First-principles data

Calculations on a neutral Si-site vacancy (VSi) (site 2 of 14) in trigonal C1 Ge1 Si14 in #156 (48-site supercell) with DFT (PBEsol) yield an average outward displacement of the defect's nearest neighbors of -0.411 Å and a largest host-atom relaxation distance of 0.671 Å.